Formula & Symmetry & System & Method & E$_{form}$ [eV] \\
\hline
Ti3PtC2 & P63/mmc & neutral Ti vacancy (3-fold site), 48-atom cell, from the pure elements & GGA-PBEsol & 5.07 \\